1. ordered Ta<sub>0.5</sub>Nb<sub>0.5</sub>As [#8]: PET-OMAD-S (machine-learned potential) frequency of the lowest Γ-point optical mode (negative values denote imaginary frequencies) 71.64 cm^-1
2. InSeI [P3m1], on the lattice of InSeBr: WC reciprocal of the direction-averaged inverse hole effective mass 0.649 mₑ
3. FeIr<sub>4</sub>Cd<sub>3</sub> [#123]: DFT (r2SCAN) volumetric mass density 15.32 g/cm3, mean NN distance 2.706 Å, cell parameter a 4.426 Å, lattice parameter c 6.426 Å, average nearest-neighbor distance at the 8-coordinate Cd site 2.756 Å
4. Li<sub>2</sub>C<sub>2</sub>N<sub>2</sub>SeS [#1], 67% unlike-species pairs, P1 ordering: hybrid DFT (HSE06) volumetric mass density 1.654 g/cm3, mean NN distance 1.494 Å, cell parameter a 7.409 Å, b-axis length 8.581 Å, lattice parameter c 8.665 Å
5. Hg4ZnSe4Te [Imm2]: DFT (r2SCAN) calculated band gap 0.00 eV
6. Ir<sub>5</sub>Ni [#6], under an applied pressure of 4 GPa: SG4 average volume per atom 13.4 Å^3/atom
7. Cu<sub>4</sub>Hg<sub>2</sub>SiGeS<sub>4</sub>Se<sub>4</sub> [#1], under an applied pressure of 8 GPa: N12-SX calculated band gap 1.29 eV
8. Fe3SnCd2 [P4/mmm]: DFT (LDA) (remark: doubtful: it relaxed to a cell whose proportions differ from the given one's by over 8%) enthalpy of formation 0.36 eV/atom
9. AgLiWO<sub>4</sub> [#82]: DFT (PBEsol) elastic stiffness constant C<sub>33</sub> 62.92 GPa, elastic stiffness constant C<sub>44</sub> 13.29 GPa, ν<sub>H</sub> 0.384, polycrystalline P-wave velocity 3.069 km/s, polycrystalline transverse sound velocity 1.333 km/s, Θ<sub>D</sub> (elastic) 179.5 K
10. UAuCu<sub>4</sub> [#216]: MGGAC (remark: not the ground state) density of states within about 0.2 eV of the Fermi energy 1.281 states/eV per atom, spin polarization P close to the Fermi level 63.71 %
11. Sn<sub>2</sub>Cr<sub>3</sub>Te<sub>8</sub> [#12]: WC (remark: doubtful: it includes the strain energy of another functional's geometry) enthalpy of formation -0.14 eV/atom
12. ZrPdGe [#186]: DFT (PBEsol) density of states within about 0.2 eV of the Fermi energy 0.289 states/eV per atom, Voigt–Reuss–Hill shear modulus 67.00 GPa, Hill-averaged Young's modulus 174.9 GPa, energy per atom referenced to the Pnma structure 97.16 meV/atom, ν<sub>H</sub> 0.305, polycrystalline P-wave velocity 5.254 km/s
13. Lu2TaN3O [Immm]: BEEF-vdW electron band mass 0.24 mₑ
14. Sn<sub>2</sub>Te<sub>5</sub> [#12]: LAK reciprocal of the direction-averaged inverse hole effective mass 0.118 mₑ
15. WMo<sub>2</sub>Se<sub>4</sub>Te<sub>2</sub> [#156], uniaxial ε_[11-20] = +3.6%, ε<sub>⊥</sub> = 0: r2SCAN+D3(BJ) (remark: doubtful) reciprocal of the direction-averaged inverse hole effective mass 0.879 mₑ
16. CaRhO6Br [P312], +1.2% biaxial strain in the (0001) plane: DFT (PBEsol) average volume per atom 12.6 Å^3/atom
17. Sc<sub>2</sub>Al<sub>3</sub>P<sub>3</sub>S<sub>3</sub> [#25]: DFT (PBEsol) calculated band gap 1.83 eV
18. CuF<sub>2</sub> [#136]: DFT (LDA) (remark: not the ground state) calculated band gap 0.00 eV
19. AgNi<sub>2</sub>InSb [#156]: DFT (PBEsol) compression modulus 122 GPa
20. Cr<sub>6</sub>NiPt [#200]: PET-OMat-S (machine-learned potential) enthalpy of formation 0.04 eV/atom
21. C<sub>4</sub>H<sub>20</sub>Cl<sub>6</sub>Ir<sub>2</sub>O<sub>6</sub> [#2]: SevenNet-0+D3(BJ) (machine-learned potential) average volume per atom 11.1 Å^3/atom
22. Ni<sub>2</sub>Cu<sub>4</sub>SnBi<sub>7</sub> [#6]: TPSS density of states within about 0.4 eV of the Fermi energy 0.444 states/eV per atom
23. Co3AgAl4 [P3m1], on the lattice of Co3CuAl4: rVV10 compression modulus 151 GPa
24. GdCoPb<sub>5</sub> [#123]: DFT (PBEsol) cell parameter a 4.737 Å, lattice parameter c 7.925 Å, volumetric mass density 11.69 g/cm3, mean NN distance 2.976 Å, minimum first-shell distance around Gd 3.350 Å, maximum first-shell bond length around gadolinium 3.386 Å